The tin-nitrogen pair (Sn_In–N_O) in bixbyite In2O3 [Ia-3] (charge +1, spin 1/2, on the In site with 6 O at a mean 2.18 Å, about C1 symmetry, nucleus: In with 5 O at 2.09 to 2.24 Å and 1 N at 2.51 Å, 2.51 Å from the atom with the most spin) was studied in DD-PBE0 on HSE06 geometries (remark: the isotropic part lacks core polarization), where its Fermi contact hyperfine parameter a of ¹¹⁵In equals -208 MHz and its axial component of the ¹¹⁵In hyperfine tensor, (A∥ − a_iso)/2 equals 12.8 MHz.
Within DD-PBE0 on HSE06 geometries, an iron substitutional on indium (Fe_In) in zinc blende InP (charge -1, spin 2, about D2d symmetry, nucleus: In with 4 P at 2.56 Å, 8.34 Å from the atom with the most spin, mean of 4 alike) (remark: the isotropic part lacks core polarization) is found to have a Fermi contact hyperfine parameter a of ¹¹⁵In of 3.08 MHz and an axial component of the ¹¹⁵In hyperfine tensor, (A∥ − a_iso)/2 of 0.19 MHz.
Within hybrid DFT (HSE06), the lithium-indium pair (Li_i–In_Hf) in baddeleyite-type HfO2 (charge +1, spin 1/2, about C1 symmetry, nucleus: In with 7 O at 2.11 to 2.46 Å and 1 Li at 2.36 Å, part of the defect, 4.44 Å from the atom with the most spin) (remark: the isotropic part lacks core polarization) is found to have a Fermi contact hyperfine parameter a of ¹¹⁵In of -136 MHz and an axial component of the ¹¹⁵In hyperfine tensor, (A∥ − a_iso)/2 of 6.40 MHz.
Within hybrid DFT (HSE06), In on Si's site next to interstitial Cr in diamond cubic Si [Fd-3m] (charge 0, spin 5/2, about C3v symmetry, nucleus: In with 4 Si at 2.45 to 2.60 Å and 1 Cr at 2.64 Å, part of the defect, 2.64 Å from the atom with the most spin) (remark: rough, as it's sensitive to the k-mesh; the isotropic part lacks core polarization) is found to have a Fermi contact hyperfine parameter a of ¹¹⁵In of -21.4 MHz and an axial component of the ¹¹⁵In hyperfine tensor, (A∥ − a_iso)/2 of -2.44 MHz.